Simulation summary

At the r²SCAN+rVV10 level, the etch step (*NH)3SiF + HF(g) + HF(g) → (*NH)2SiF2 + *NH2 + HF(g) (HF breaking the Si-N back bond, with a second HF as the proton's relay; NH in place of three of the site's O neighbours) on α-cristobalite SiO2(101) with 4.9 single silanols per nm² (1.63 nm² cell) (remark: not checked against measurements; a better way to the gas may need less) shows an E$_{des}$ of the gaseous product of 0.61 eV.